[N12-SX] Sc4S5Se in C2/m, (010)-oriented surface, 7.4 Å film: E_vac − E_VBM = 6.58 eV
[HSE12s] Ca5S4Se in C2/m, (010)-oriented surface, 8.0 Å film: E_vac − E_VBM = 5.11 eV
[SCAN+rVV10] wolframite-type GaTaO4 in P2/c, (001)-oriented surface, 9.9 Å film: E_vac − E_VBM = 7.29 eV
[r²SCAN] SnSSe, sheet: E_vac − E_VBM = 6.51 eV
[LDA] Sc4N2Se3 in C2/m, (010)-oriented surface, 5.5 Å film: E_vac − E_VBM = 4.45 eV
[LAK] GaAl4P4As in Cm, (010)-oriented surface, 5.8 Å film: E_vac − E_VBM = 5.81 eV
[GGA-PBEsol] CsGdTe4 in P4/nbm, (100) surface, 13.5 Å film: E_vac − E_VBM = 4.36 eV
[GGA-PBEsol] Na5Cl4Br in C2/m, (010)-oriented surface, 8.0 Å film: E_vac − E_VBM = 6.18 eV
[LDA] GaAl4PAs4 in Imm2, (100)-oriented surface, 8.0 Å film: E_vac − E_VBM = 5.45 eV
[r²SCAN] CdHg4Te5 in Imm2, (100)-oriented surface, 4.6 Å film: E_vac − E_VBM = 5.28 eV
[LDA] MgBeZnTe3 in P3m1, (11-20)-oriented surface, 10.6 Å film: E_vac − E_VBM = 5.58 eV
[HISS] Bi2Sb2S3Se3 in Pmc21, ultrathin sheet, 2 layers (remark: doubtful): E_vac − E_VBM = 6.05 eV
[LDA] Hf2ZrTiSe8, ultrathin sheet: E_vac − E_VBM = 5.82 eV
[r²SCAN] Sr4SbBr5 in C2/m, (010) surface, 6.9 Å film: E_vac − E_VBM = 3.32 eV
[vdW-DF3-opt2] Ca3HfZr2N6 in C2/m, (100)-oriented surface, 21.1 Å film: E_vac − E_VBM = 3.61 eV
[HSE] RbEuS2 in R-3m, (11-20)-oriented surface, 4.1 Å film: E_vac − E_VBM = 5.35 eV
[LDA] Al2Si2O7 in C2/m, (010)-oriented surface, 8.1 Å film: E_vac − E_VBM = 7.95 eV
[r²SCAN] MgSi2O5 in Cmcm, (001)-oriented surface, 9.6 Å film: E_vac − E_VBM = 7.60 eV
[TM] Cu2HfS2Se in C2/m, (001)-oriented surface, 19.9 Å film: E_vac − E_VBM = 4.55 eV
[HSE06+D3] ZrSnS4 in P21/m, ultrathin sheet, 2 layers: E_vac − E_VBM = 7.24 eV
[WC] Al5P3As2 in Cm, (010) surface, 7.8 Å film: E_vac − E_VBM = 5.50 eV
[MS-B86bl] TiSn3S2Se6 in Cm, ultrathin sheet, 2 layers (remark: doubtful): E_vac − E_VBM = 5.92 eV
[HSE] Li2Ba2ThS5 in C2/m, (100)-oriented surface, 12.0 Å film: E_vac − E_VBM = 5.37 eV
[r2SCAN+D3(BJ)] MgPb2I6 in C2/m, ultrathin sheet, 2 layers: E_vac − E_VBM = 6.33 eV